Computed values

| formula | space group | system | theory | result |
|---|---|---|---|---|
| α-Al2O3 | - | Zn(Al)-Zr(Al) associate, defect charge -1, electron spin 1/2, point symmetry ~C1 | r²SCAN on HSE06 geometries | total aluminum spin population 0.03 electrons; total oxygen spin population 0.26 electrons; total zinc spin population 0.01 electrons; total zirconium spin population 0.70 electrons |
| wurtzite AlN | #186 | Zn(Al)-Vac(N) associate, charge state +1, total spin 1/2, point group approx. Cs | r²SCAN on HSE06 geometries | total aluminum spin population 0.58 electrons; total nitrogen spin population 0.30 electrons; total zinc spin population 0.12 electrons |